DFT results

formula; theory; remark; result
the reaction Ru(Cp)* + O* → Ru* + cyclo[CH(O)CHCHCHCH]* on Ru(0001); harmonic transition-state theory on rev-vdW-DF2; "this method missed its lab check on barriers; the saddle is only one stage's, and another may be higher; DFT didn't follow the whole path"; "log10 of the forward rate constant in s⁻¹ at 200 °C, per site at unit coverages -13.4; log10 of the forward rate constant in s⁻¹ at 300 °C, per site at unit coverages -9.2; log10 of the forward rate constant in s⁻¹ at 400 °C, per site at unit coverages -6.2; log10 kb (s⁻¹ per site, unit coverages) at 300 °C 4.8"
splitting of an adsorbed CN species into atomic C and atomic N, both adsorbed on Mo(111); harmonic transition-state theory on r2SCAN+rVV10//rev-vdW-DF2; the same calculation in rev-vdW-DF2 missed its lab check on barriers; "200 °C forward rate constant, log10(k/s⁻¹) 4.2; 300 °C forward rate constant, log10(k/s⁻¹) 5.7; 400 °C forward rate constant, log10(k/s⁻¹) 6.8; log10 kb (s⁻¹ per site, unit coverages) at 300 °C 4.3"
*AlHF → *AlH + *F on the Al/Co-terminated CoAl(110) facet; harmonic transition-state theory on optB88-vdW//rev-vdW-DF2; the same calculation in rev-vdW-DF2 missed its lab check on barriers; "200 °C forward rate constant, log10(k/s⁻¹) -2.6; 300 °C forward rate constant, log10(k/s⁻¹) 0.1; 400 °C forward rate constant, log10(k/s⁻¹) 1.9; log10 kb (s⁻¹ per site, unit coverages) at 300 °C 12.0"
CHCCCH2CHC(a) → CHCCCHCHC(a) + H(a) on the Rh(211) facet; harmonic transition-state theory on optB88-vdW//rev-vdW-DF2; the same calculation in rev-vdW-DF2 missed its lab check on barriers; "200 °C forward rate constant, log10(k/s⁻¹) 3.2; 300 °C forward rate constant, log10(k/s⁻¹) 5.0; 400 °C forward rate constant, log10(k/s⁻¹) 6.2; log10 kb (s⁻¹ per site, unit coverages) at 300 °C 3.0"
dissociation of adsorbed IrCl into adsorbed Ir and Cl on Ir(111); harmonic transition-state theory on r2SCAN+rVV10//rev-vdW-DF2; the same calculation in rev-vdW-DF2 missed its lab check on barriers; "200 °C forward rate constant, log10(k/s⁻¹) 0.4; 300 °C forward rate constant, log10(k/s⁻¹) 2.5; 400 °C forward rate constant, log10(k/s⁻¹) 3.9; log10 kb (s⁻¹ per site, unit coverages) at 300 °C 10.4"
elementary step AlBrI* + * → AlI* + Br* on Al3Ta(110) with Al termination; harmonic transition-state theory on rev-vdW-DF2; this method missed its lab check on barriers; "200 °C forward rate constant, log10(k/s⁻¹) 7.8; 300 °C forward rate constant, log10(k/s⁻¹) 8.6; 400 °C forward rate constant, log10(k/s⁻¹) 9.2"